Calculated properties

HSE06 hybrid DFT predicts that CaY2O4 in Pnma has a computed minimum direct band gap of 5.31 eV and a computed E_gap with SO coupling of 5.31 eV.
HSE06 hybrid DFT gives PdBiBa₂O₆ in C2/m a computed minimum direct band gap of 1.67 eV.
r2SCAN meta-GGA predicts that Mn₂NbP₁₂ in C2/c has a computed minimum direct band gap of 0.38 eV.
HSE06 hybrid DFT predicts that nickel disulphide (NiS₂) in R3̄m has a computed minimum direct band gap of 1.05 eV and a computed E_gap with SO coupling of 0.54 eV. Experiment gives NiS2 (Pa-3) a band gap of 0.27 eV.
HSE06 hybrid DFT gives ZrInF₅ in P2₁/c a computed minimum direct band gap of 4.21 eV and a computed E_gap with SO coupling of 4.17 eV.
HSE06 hybrid DFT gives Re₂RbO₂F₉ in P2/c a computed minimum direct band gap of 3.19 eV.
HSE06 hybrid DFT predicts that Cs3(BH4)(B12H12) in P23 has a computed minimum direct band gap of 6.15 eV and a computed E_gap with SO coupling of 6.15 eV.
r2SCAN meta-GGA gives ErS2 in P21/c (remark: 4f levels left out) a computed minimum direct band gap of 1.53 eV.